1. wurtzite AlN, boron–vacancy complex (B_Al–V_N), charge +2, spin 1/2, about Cs symmetry, nucleus: Al with 4 N at 1.88 to 1.98 Å, 3.09 Å from the atom with the most spin: DFT-HSE06 (remark: the isotropic part lacks core polarization) ²⁷Al isotropic hyperfine coupling constant 6.80 MHz, ²⁷Al anisotropic hyperfine constant b (A∥ = a + 2b) 0.35 MHz